Compound & Symmetry & System & Method & Remark & E_bind (> 0 attractive, < 0 repulsive) [eV] \\
\hline
Cu & Fm-3m & B-S pair (interstitial B and S on Cu's site), 108-site supercell, 4.05 Å apart, sharing 1 host neighbour, B beside 6 Cu & r2SCAN & not checked against measurements; the lone B has another site of nearly the same energy & 0.014 \\